r²SCAN gives Ru self-diffusion along the Σ13 (31-40)[0001] symmetric tilt grain boundary in hcp Ru (remark: this method missed its lab check) an E$_m$^vac along [0001] for Ru of 1.08 eV, an E$_m$^vac along [5$\bar{7}$20] for Ru of 1.25 eV and a diffusion barrier of the Ru self-interstitial along [0001] of 0.59 eV.